Simulation summary

VASP (PBE, rigid bands) predicts that H–Ge1Si1–H hole-doped to 1.65×10¹³ cm⁻² at a strain of +1% has a Stark shift of the band gap of 27 meV. VASP (PBE, rigid bands) gives H/Ge1Si3/H at 1.5% tensile strain and an electron density of 1.6×10¹³ cm⁻² a Stark shift of the band gap of 115 meV and a capacitive equivalent thickness of 1.75 nm. Our DFT code (LDA, rigid bands) gives NC|Si2|CN at +2% strain with 20×10¹² holes per cm² a Stark shift of the band gap of -2 meV, an applied gate bias of -5.89 V and a capacitive equivalent thickness of 1.69 nm. Our DFT code (LDA, charged gate) predicts that H|Si1Ge3Si1|H at +2.1% strain with 4×10¹² holes per cm² has a Stark shift of the band gap of -27 meV and a capacitive equivalent thickness of 1.94 nm. VASP (PBE, rigid bands) gives F|Si3|CH3 at −1% strain with 17×10¹² holes per cm² a Stark shift of the band gap of 17 meV. VASP (PBE, rigid bands) predicts that Br|Ge4Si2|Br with 20×10¹² electrons per cm² has a Stark shift of the band gap of 156 meV and a capacitive equivalent thickness of 1.52 nm. VASP (PBE, rigid bands) gives H|Ge5Si1|Cl at −1% strain with 5×10¹² holes per cm² a Stark shift of the band gap of 18 meV, an applied gate bias of 0.130 V and a capacitive equivalent thickness of 1.93 nm. Quantum ESPRESSO (PBE, charged gate) gives Br|Si4|Cl with 20×10¹² holes per cm² a Stark shift of the band gap of -26 meV, an applied gate bias of -2.01 V and a capacitive equivalent thickness of 1.39 nm. Our DFT code (LDA, rigid bands) gives Br|Si3|H at −2% strain with 25×10¹² holes per cm² a Stark shift of the band gap of 28 meV and a capacitive equivalent thickness of 1.45 nm. VASP (PBE, rigid bands) predicts that CN|Si1Ge1Si1|F at +0.5% strain with 4×10¹² electrons per cm² has a Stark shift of the band gap of 6 meV, an applied gate bias of -2.76 V and a capacitive equivalent thickness of 2.09 nm. Our DFT code (LDA, rigid bands) predicts that Br|Ge1Si1|CN at −0.37% strain with 24×10¹² electrons per cm² has a Stark shift of the band gap of 33 meV, an applied gate bias of 1.27 V and a capacitive equivalent thickness of 1.39 nm. Our DFT code (LDA, rigid bands) gives Cl|Si2Ge1|H at +0.5% strain with 8×10¹² holes per cm² a Stark shift of the band gap of -71 meV.